DFT results

At the r2SCAN+U level, RbLiCu2(SO4)2(OH)·H2O (Cm, #8) shows an energy above hull of 57 meV/atom and a density of 3.31 g/cm³.

At the r²SCAN level, Zn4CuY (Pmma, #51) shows a width of hyperbolic range of 0.00 eV and a mean interband ε2 from 800 to 2500 nm of 34.